Simulation summary

formula & symmetry & case & observed & functional & result \\
\hline
SnSi$_3$ & P1 & - & - & GGA-PBEsol & atomic volume 20.6 Å^3/atom \\
Co$_2$RbSe$_2$ & I4/mmm & Te$_{Se}$, 1 of 10 replaced & - & GGA-PBEsol & substitution energy 0.62 eV \\
Ni$_5$Co$_5$Y$_2$ & Pmmm & Pt$_{Co}$ (next to 3 Co and 5 Ni), 1 of 10 replaced & - & GGA-PBEsol & lattice constant a 3.956 angstrom; cell length b 4.823 angstrom; unit cell dimension c 8.387 angstrom; average distance from the impurity site to the 8 nearest atoms 2.512 angstrom; per-atom volume change ΔV/V$_0$ 1.810 % \\
Sc3HfCu2 & P4/mmm & - & - & r²SCAN & electronic DOS in a window of about ±0.4 eV centered on the Fermi energy 0.911 states/eV per atom \\
CrV$_3$Se$_8$ & R-3m & - & - & r2SCAN+rVV10 & net magnetization 0.45 Bohr magnetons per atom \\
anti-bixbyite zinc nitride & - & S$_{N}$ (site 2 of 2), 1 of 16 replaced & - & MS0 & computed gap between the highest occupied and lowest unoccupied levels 0.000 eV \\
Al$_3$Cu$_4$ & R-3 & - & - & r²SCAN & lattice constant a 10.97 angstrom; unit cell dimension c 5.081 angstrom \\
AlGa$_4$Fe & I4/mcm & - & - & OFR2 & electronic DOS in a window of about ±0.4 eV centered on the Fermi energy 0.506 states/eV per atom; spin polarisation near the Fermi level -29.27 %; maximum atom-resolved spin moment 1.088 μ_B \\
Ga2S3 & I41md & Co substituting for Ga, 1 in 16 & undoped Ga2S3 (Cc): band gap = 2.8 eV & HSE & computed maximum gap around the Fermi energy 1.946 eV; computed gap between the highest occupied and lowest unoccupied levels 0.734 eV; total spin moment m$_s$ of the cell 2 μ_B; maximum atom-resolved spin moment 2.309 μ_B \\
(100)-oriented VCs$_3$O$_2$S$_2$ surface & Imm2 & film thickness 6.5 Å & - & GGA-PBEsol & E$_{vac}$ − E$_{CBM}$ 1.39 eV \\
Mo$_3$NbS$_4$Se$_4$ & Cm & sheet, 2L & - & r2SCAN+D3(BJ) & average nearest-neighbor distance 2.456 angstrom; thickness t measured between outermost atomic centres 9.559 angstrom; average spacing between adjacent layers 6.237 angstrom \\
(110)-oriented Rh$_4$Mo surface & I4/m & film thickness 12.8 Å & - & SevenNet-l3i5 (machine-learned potential) & surface energy 1.80 J/m2 \\